[SOGGA] Hf4Si2CO [No. 164]: density of states within about 0.2 eV of the Fermi energy = 0.337 states/eV per atom
[vdW-DF-C09] Pt8Al [No. 139]: density of states within about 0.2 eV of the Fermi energy = 0.912 states/eV per atom